First-principles data

HSEsol predicts that Hg3AuSi2OF13 (space group P1) has a formation energy of -2.21 eV atom⁻¹.

DFT-r2SCAN predicts that AgScMoO5 (space group C2/c) has a formation energy of -2.24 eV atom⁻¹.

PBEsol+DMFT at 600 K with a fixed double counting, paramagnetic predicts that TiCrGe (space group Pnma) has a DMFT bandgap Eg in the PM phase of 0.0 eV, a DMFT mass enhancement of 1.60, a γ per formula unit (DMFT) of 9.0 mJ/(mol K²), a DMFT instantaneous local magnetic moment of 2.25 μB and a long-time μ_loc (DMFT) of 0.80 μB.

DFT-r2SCAN gives Sr2AgF7 (space group I4/mcm) a theoretical density of 4.53 g/cm3, an E_compound − E_competing phases of 109 meV atom⁻¹ and a cohesive energy of the solid of 4.19 eV atom⁻¹.

r2SCAN+rVV10 gives FeAu3As (space group I4/mmm) a maximum magnetic moment on an individual atom of 2.55 μB, a volume magnetization μ0M of 0.00 T, a Fermi-level spin polarization magnitude of 0.00 % and an E(lowest non-FM order) − E(FM) of -165.1 meV per magnetic atom.

r2SCAN+U predicts that FeScO3(10-10) surface (space group P63/mmc) has an ionisation energy of 5.64 eV.

r2SCAN+rVV10 gives CdAlGeAs3 (space group P4/nmm) a formation energy of -0.02 eV atom⁻¹.

r2SCAN+rVV10 predicts that SiB2CS2 (space group R3m) has a shear modulus G of 58 GPa and an elastic modulus of 137 GPa.